We ran GGA-PBEsol on polar o-HfO2 with 3.12% of the cations replaced by Ba and 1.56% of the O sites left vacant as compensation ((001) film, +2% biaxial strain, one Hf31BaO63 SQS) (remark: not checked against measurements) and found that its cell parameter a is 5.354 Å, its b-axis lattice constant is 5.121 Å and its lattice constant c is 5.011 Å.
When gaseous ZnCl2(NH3) (name: amminedichlorozinc) is calculated with ωB97M-V//ωB97X-D3(BJ), the E(cation//cation) − E(cation//neutral) is -0.83 eV and the anion relaxation energy (E_relaxed − E_neutral geometry) is -0.36 eV.
When the reaction Ru(EtCp)(dmpd) → C14H19Ru* + H* (by C-H scission, on the surface's metal atoms; Ru(EtCp)(dmpd) = (2,4-dimethylpentadienyl)(ethylcyclopentadienyl)ruthenium) on pristine TiN(100) (cell footprint 1.16 nm², gas pressure set to 10 Pa) is calculated with transition-state theory on optB88-vdW//r2SCAN+rVV10 (remark: r2SCAN+rVV10 missed its lab check on sticking probabilities; its electronic state is in doubt), the E_a(from adsorbed state, 250 °C) in the Arrhenius rate law is 1.55 eV, the log10 of the rate constant from the adsorbed state in s⁻¹ at 250 °C is -2.2, the common logarithm of the rate coefficient for the reverse process (per second) at 250 °C is 3.0 and the log10 of the fraction of impinging molecules that react at 250 °C is -9.5.
When a polar o-phase (Pca21) ZrO2 (111) film with 3 layers of metal ions and vacuum on both sides (polarized along c, with OH⁻ and H⁺ bound to the positive and negative surfaces respectively, each at a coverage of 1 per 46 Å²) is calculated with r2SCAN+rVV10 (remark: not checked against measurements; sensitive to the arrangement of H; the k-mesh can miss a band edge), the ionization energy (IE) of the surface toward which the polarization points is 6.53 eV, the IP (P⁻ surface) is 6.19 eV, the depth of the conduction band minimum below the vacuum level of the positive polar face is 2.43 eV, the electron affinity of the negative polar surface is 2.09 eV and the calculated E_g (counting any surface states) is 4.10 eV.
We ran rev-vdW-DF2//r2SCAN+rVV10 on the reaction OH(surface) + HF(g) → F(surface) + H2O(g) on one-OH-one-H-per-dimer Si(100)-(2×1) with all OH on the same side of the row, after 0.8 nm⁻² of the OH is displaced by F (simulation cell with a 1.18 nm² cross-section parallel to the surface) (remark: r2SCAN+rVV10 missed its lab check on metals) and found that its mean energy of reaction for building up this coverage from zero is -0.33 eV.
We ran ωB97M-V//ωB97X-D3(BJ) on the gas-phase addition pathway from RuO4 + SiH2Cl2 to RuO3(SiH2ClO)Cl (remark: not checked against measurements) and found that its enthalpy barrier at 298 K with respect to the free reactants on the singlet potential energy surface is 116.1 kJ/mol.
We ran CCSD(T)//ωB97X-D3(BJ) on the unimolecular gas-phase decomposition of Si(SiH3)F to SiF + SiH3 (remark: not checked against measurements) and found that its 0 K bond dissociation energy is 2.39 eV.
When the reaction O-H* + Si2Cl6 → O-SiCl3* + SiHCl3 on amorphous SiO2 with a methylated surface, used as a model of SiOCH, having 2.8 Si-CH3 and 1.4 OH per square nanometer (cell footprint 1.45 nm²) is calculated with rev-vdW-DF2//r2SCAN+rVV10 (remark: r2SCAN+rVV10 missed its lab check on barriers; one patch of a glass that a learned potential made; the slab may have a lower form), the activation energy E_a referenced to the adsorbed state is 1.54 eV and the transition-state energy relative to the separated reactants is 1.05 eV.